Simulation summary

Bi2MgIrO6 in P21/c, #14 by r2SCAN meta-GGA -> magnitude of the Mg quadrupole coupling constant 3.47 MHz, position of the highest-frequency peak in the magnesium NQR spectrum 0.949 MHz
ScPd6Ge in Amm2, #38 by r2SCAN meta-GGA -> small-sphere absorption in water over the 400–700 nm range 16 μm²/μm³, small-sphere absorption in water over the 700–1350 nm range 4.3 μm²/μm³
FeAuF6 in R-3, #148 by r²SCAN+U -> effective mass of electrons 3.40 m0
Ta2Ga3 in C2/m, #12 by r2SCAN meta-GGA -> bulk modulus K 151 GPa
AgUVO6 in P21/c by r2SCAN meta-GGA -> ΔE_f -2.48 eV per atom
Cu11Ga3 in Amm2 by r2SCAN meta-GGA -> ε_2^inter(0.5 eV) 92, ε_2^inter(0.75 eV) 42, ε_2^inter(1 eV) 21, ε_2^inter(1.25 eV) 20, ε_2^inter(1.5 eV) 13, ε_2^inter(2 eV) 5.3
MgIr5Zn6 in Immm, #71 by r2SCAN meta-GGA -> shortest Ir–Zn bond length 2.55 Å, shortest Mg–Zn bond length 2.66 Å
SnBi in C2/m, #12 by r²SCAN+rVV10 -> tin 5s occupation number per atom 1.6, centroid of the occupied Sn 5s PDOS (E_F = 0) -6.87 eV, tin 5p occupation number per atom 2.4, centroid of the occupied Sn 5p PDOS (E_F = 0) -3.08 eV, bismuth 6s occupation number per atom 1.8, centroid of the occupied Bi 6s PDOS (E_F = 0) -10.89 eV